Simulation summary

Task: estimate the HSE06-D3(BJ)//r2SCAN+rVV10 result for the reaction N2H4(g) + H* → N2H3* + H2(g) (exchange with a surface group; the molecule's H atom bonds to the surface group's H atom, and the rest of the molecule stays on the surface) at a surface Al atom on AlN(11-20), otherwise clean (1.07 nm² cell) (remark: not checked against measurements; the barrier may be largely the molecule's release from another site).
Answer: activation energy from the adsorbed state 1.46 eV, transition state energy E_TS referenced to the non-interacting reactants -0.96 eV and reverse activation energy from an intermediate 0.72 eV

Q: What does RPBE//r2SCAN+rVV10 give for the ligand transfer F* + Hhfac → hfac* + HF, which hands hfac to a top Ca atom (originally bonded to 7 F) on CaF2(111) surface (1.52 nm² cell) (remark: r2SCAN+rVV10 missed its lab check on barriers; a lower path may exist; no saddle was found)?
A: The activation energy from the adsorbed state is 0.56 eV.

Q: What does HSE06-D3(BJ)//r2SCAN+rVV10 give for the etch step H(g) → H (on the site's neighbour Si), with the surface's Si-Si parted (the first reaction of H• near the Ge-Si back bond of (*Ge)(*Si)(*SiCl)GeCl) on dimerized Si0.5Ge0.5(100)-(2×1) with all dimer atoms singly capped by chlorine (near the site: one Si that starts bonded to Si at 2.35, Si at 2.37, Si at 2.38 and Ge at 2.41 Å, 1.22 nm² cell) (remark: this method missed its lab check on barriers; another bond may react more easily; one random arrangement of the alloy; semilocal DFT tends to lower or remove radicals' barriers; the saddle may be that of another motion)?
A: The activation energy from the adsorbed state is 0.07 eV, the transition state energy E_TS referenced to the free reactants is 0.04 eV, the reverse barrier is 1.00 eV and the overall forward barrier (maximum energy rise between any two states in reaction order) is 0.07 eV.

Q: What does RPBE//r2SCAN+rVV10 give for the reaction O-H* + Sn(NMe2)4 → O-Sn(NMe2)3* + HNMe2 (first ligand exchange) on hydroxylated monoclinic HfO2(-111), with 2.3 terminal OH, 2.3 bridging OH and 2.3 H2O per nm² (1.31 nm² cell) (remark: r2SCAN+rVV10 missed its lab check on barriers; a barrierless path may exist)?
A: The activation energy from the adsorbed state is 0.13 eV, the relative energy of the transition state (zero = separated reactants) is 1.04 eV and the reverse barrier from the adsorbed products is 0.12 eV.

Q: What does rev-vdW-DF2//r2SCAN+rVV10 give for the reaction Ti(NMe2)4 → Ti(NMe2)3* + NMe2* (dissociative adsorption) on bare Si(100), with buckled dimers (p(2×2)) (1.18 nm² cell) (remark: r2SCAN+rVV10 missed its lab check on barriers; a lower path may exist; crowded by its periodic images)?
A: The activation energy from the adsorbed state is 0.31 eV.

Q: What does r2SCAN+rVV10 give for the reaction O-H* + O-V(NMe2)3* → (O)2V(NMe2)2* + HNMe2 (later ligand exchange; following O-H* + V(NMe2)4 → O-V(NMe2)3* + HNMe2; the grafted V is bonded to one O of the surface) on amorphous SiO2 surface with an OH density of 4.1 nm⁻² (1.45 nm² cell) (remark: this method missed its lab check on barriers; a higher saddle may lie on the way; one patch of a glass that a learned potential made)?
A: The activation energy E_a is 0.51 eV, the reverse barrier from the adsorbed products is 0.56 eV and the E_a,overall incl. desorption (largest energy increase from any state to a later one) is 0.74 eV.

Q: What does rev-vdW-DF2//r2SCAN+rVV10 give for the reaction N-H* + SiH2Cl2 → N-SiH2Cl* + HCl (first ligand exchange) on TiN(111), with a full layer of NH in the places of the next N (0.93 nm² cell) (remark: r2SCAN+rVV10 missed its lab check on barriers)?
A: The activation energy from the adsorbed state is 0.49 eV, the relative energy of the transition state (zero = separated reactants) is 0.18 eV, the reverse reaction barrier measured from an intermediate is 1.00 eV and the E_a,overall incl. desorption (largest energy increase from any state to a later one) is 0.49 eV.

Task: estimate the RPBE//r2SCAN+rVV10 result for the ligand transfer F* + Ga(CH3)3 → CH3* + GaF(CH3)2, which hands CH3 to a top In atom (originally bonded to 6 F) on InF3(01-12) surface (1.17 nm² cell) (remark: r2SCAN+rVV10 missed its lab check on barriers; a higher saddle may lie on the way; a ligand has nearly transferred in the adsorbed state; the barrier may be largely the molecule's release from another site; the saddle may be that of another motion).
Answer: activation energy from the adsorbed state 0.71 eV

Task: estimate the rev-vdW-DF2//r2SCAN+rVV10 result for the reaction CH3* + H* → CH4(g) (recombinative desorption) at two neighbouring top atoms (C-CH3 and C-H) on otherwise H-terminated diamond(111) (0.88 nm² cell) (remark: r2SCAN+rVV10 missed its lab check on barriers; a spin crossing wasn't calculated).
Answer: E_a 3.74 eV

Task: estimate the r2SCAN+rVV10 result for the etch step Br(g) → Br (on the site's own Ge), with none of the surface's bonds parted (the first reaction of Br• near the Ge-Ge dimer bond of (*Ge)2(*GeCl)GeCl) on Ge(100)-(2×1), with one Cl on each dimer atom (1.28 nm² cell) (remark: this method missed its lab check on barriers; a barrierless path may exist; another bond may react more easily; its electronic state is in doubt; semilocal DFT tends to lower or remove radicals' barriers; the etchant has already bound at the start; the saddle may be that of another motion).
Answer: transition-state energy relative to the initial state of the path 0.13 eV

Q: What does RPBE//r2SCAN+rVV10 give for the reaction GaCl3(g) → GaCl2* + Cl* (dissociative adsorption; GaCl2 goes to the P atom and Cl to the In atom) at two bonded surface atoms (bare In and bare P) on adsorbate-free InP(110) (1.47 nm² cell) (remark: r2SCAN+rVV10 missed its lab check on barriers)?
A: The activation energy from the adsorbed state is 0.65 eV, the relative energy of the transition state (zero = separated reactants) is -0.63 eV and the reverse barrier is 0.01 eV.

Task: estimate the RPBE//r2SCAN+rVV10 result for the reaction O-H* + FeCp2 → O-Fe(C5H5)* + CpH (first ligand exchange) on hydroxylated α-Al2O3(0001) with 15.3 bridging OH/nm² (1.37 nm² cell) (remark: r2SCAN+rVV10 missed its lab check on barriers; a spin crossing wasn't calculated; its electronic state is in doubt).
Answer: activation energy from the adsorbed state 4.28 eV, relative energy of the transition state (zero = separated reactants) 4.50 eV, reverse barrier from the adsorbed products 1.89 eV and E_a,overall incl. desorption (largest energy increase from any state to a later one) 4.50 eV

Task: estimate the r2SCAN+rVV10 result for the ligand transfer F* + Si(CH3)3(NMe2) → NMe2* + SiF(CH3)3, which hands NMe2 to a top Al atom (originally bonded to 4 F and 2 O) on amorphous AlOF (1.39 nm² cell) (remark: this method missed its lab check on barriers; a lower path may exist; one site of one small amorphous model; the starting site has a lower form).
Answer: activation energy from the adsorbed state 1.64 eV, apparent activation barrier relative to the separated reactants 0.91 eV, reverse barrier from the adsorbed products 2.45 eV and E_a,overall (largest rise from any state to a later one, incl. desorption) 1.64 eV

Task: estimate the HSE06-D3(BJ)//r2SCAN+rVV10 result for the reaction O-Zr(NEt2)3* + H2O → O-Zr(NEt2)2(OH)* + HNEt2 (co-reactant's ligand exchange; following O-H* + Zr(NEt2)4 → O-Zr(NEt2)3* + HNEt2; the grafted Zr is bonded to two O of the surface) on hydroxylated monoclinic ZrO2(-111), with 4.5 bridging OH per nm² (1.33 nm² cell) (remark: r2SCAN+rVV10 missed its lab check on barriers; the barrier may be largely the molecule's release from another site).
Answer: activation energy from the adsorbed state 1.36 eV and transition state energy E_TS referenced to the non-interacting reactants 0.16 eV

Task: estimate the ωB97M-V//r2SCAN+rVV10 result for the reaction O-H* + WF6 → O-WF5* + HF (first ligand exchange) on hydroxylated wz-ZnO(10-10) surface bearing 3.0 terminal and 3.0 bridging OH plus 3.0 H2O per nm² (1.34 nm² cell) (remark: r2SCAN+rVV10 missed its lab check on barriers; other bonds change too).
Answer: activation energy from the adsorbed state 1.29 eV, relative energy of the transition state (zero = separated reactants) -0.67 eV, reverse barrier from the adsorbed products 0.67 eV and E_a,overall incl. desorption (largest energy increase from any state to a later one) 1.29 eV

Task: estimate the r2SCAN+rVV10 result for the reaction PH3(g) + Cl* → PH2* + HCl(g) (exchange with a surface group; the molecule's H atom bonds to the surface group's Cl atom, and the rest of the molecule stays on the surface) at a surface Ga atom on GaP(110), otherwise clean (a neighbouring P bears H, 1.25 nm² cell) (remark: not checked against measurements; the barrier may be largely the molecule's release from another site; the saddle may be that of another motion).
Answer: activation energy from the adsorbed state 1.74 eV, transition state energy E_TS referenced to the non-interacting reactants 0.58 eV, reverse barrier from the adsorbed products 0.04 eV and overall ΔE‡ including the desorption step (greatest rise from any state to any that follows it) 2.15 eV

Task: estimate the r2SCAN+rVV10 result for the reaction Ge-Ge + NH3 → Ge-NH2 + H-Ge of one molecule with one Ge-Ge bond in a-GeSe (at the bond with the lowest transition state found) (remark: barely checked against measurements; a learned potential made the glass; probably about 0.2 eV too low, to judge by coupled cluster on molecules).
Answer: energy barrier relative to the most stable pre-reaction complex at the bond 1.11 eV

Q: What does r2SCAN+rVV10 give for the reaction Ca-O + H2 → Ca-H + H-O of one molecule with one Ca-O bond in a-CaMgSi2O6 (at one 2.45 Å bond picked for a low product, with the attacked Ca bonded to 5 O, and the leaving O to 1 Si, 1 Mg and 1 Ca at angles of 98° and 137° to the bond) (remark: barely checked against measurements; a learned potential made the glass; other bonds change too; probably about 0.2 eV too low, to judge by coupled cluster on molecules; the search is unsure in glasses with a metal; includes the molecule's move from another atom, where it may react more easily)?
A: The energy barrier relative to the most stable pre-reaction complex at the bond is 0.96 eV.

Q: What does HSE06-D3(BJ)//r2SCAN+rVV10 with a CCSD(T) cluster correction give for the reaction N-SiH2Me* + NH3 → N-SiHMe(NH2)* + H2 (co-reactant's ligand exchange; following N-H* + SiH3Me → N-SiH2Me* + H2; the grafted Si is bonded to one NH of the surface) on β-Si3N4(0001) with 6.0 NH2 and 6.0 NH per nm² (1.50 nm² cell) (remark: r2SCAN+rVV10 missed its lab check on barriers)?
A: The activation energy from the adsorbed state is 1.75 eV, the transition state energy E_TS referenced to the non-interacting reactants is 1.46 eV, the reverse barrier from the adsorbed products is 1.96 eV and the overall ΔE‡ including the desorption step (greatest rise from any state to any that follows it) is 1.75 eV.

Q: What does r2SCAN+rVV10 give for the ligand transfer F* + Ga(NMe2)3 → NMe2* + GaF(NMe2)2, which hands NMe2 to a top La atom (originally bonded to 9 F) on LaF3(0001) surface (1.33 nm² cell) (remark: this method missed its lab check on barriers; a higher saddle may lie on the way; a lower path may exist)?
A: The activation energy from the adsorbed state is 1.65 eV, the apparent activation barrier relative to the separated reactants is -0.21 eV, the reverse barrier from the adsorbed products is 0.15 eV and the E_a,overall (largest rise from any state to a later one, incl. desorption) is 3.01 eV.

Task: estimate the HSE06-D3(BJ)//r2SCAN+rVV10 with a ωB97M-V cluster correction result for the reaction F* + H* → HF(g) (recombinative desorption) at two bonded surface atoms (Si-F and C-H) on otherwise hydrogen-terminated 4H-SiC(11-20) surface (1.07 nm² cell) (remark: r2SCAN+rVV10 missed its lab check on barriers).
Answer: E_a 4.01 eV, reverse barrier from the adsorbed products 0.02 eV and overall ΔE‡ including the desorption step (greatest rise from any state to any that follows it) 4.55 eV

Task: estimate the r2SCAN+rVV10 result for the reaction Si-O + HF → Si-F + H-O of one molecule with one Si-O bond in amorphous Na2Si2O5 (mean over 3 typical bonds) (remark: barely checked against measurements; a learned potential made the glass; probably about 0.2 eV too low, to judge by coupled cluster on molecules; the search is unsure in glasses with a metal; includes the molecule's move from another atom, where it may react more easily; at some sites a higher saddle may lie on the way).
Answer: energy barrier relative to the most stable pre-reaction complex at the bond 1.47 eV

Q: What does HSE06-D3(BJ)//r2SCAN+rVV10 give for the etch step (*As)2(*AsH)GaCl → the surface without it + GaCl(g) (GaCl leaving; once the site has reacted with 1 HCl) on clean GaAs(110) surface (1.35 nm² cell) (remark: not checked against measurements; a spin crossing wasn't calculated; a structure isn't fully relaxed; it's only for a move to another site; its electronic state is in doubt; the saddle may be that of another motion)?
A: The reaction barrier is 2.86 eV and the reverse barrier from the adsorbed products is 1.05 eV.

Task: estimate the r2SCAN+rVV10 result for the etch step CF4(g) → CF3 (on 1 O) + F (on 1 Ge) (CF4 breaking its C-F bond) on bare rutile GeO2(110) slab (1.07 nm² cell) (remark: not checked against measurements; sensitive to the slab's thickness).
Answer: activation energy from the adsorbed state 1.87 eV, transition state energy E_TS referenced to the free reactants 1.43 eV, reverse barrier 2.99 eV and overall forward barrier (maximum energy rise between any two states in reaction order) 1.87 eV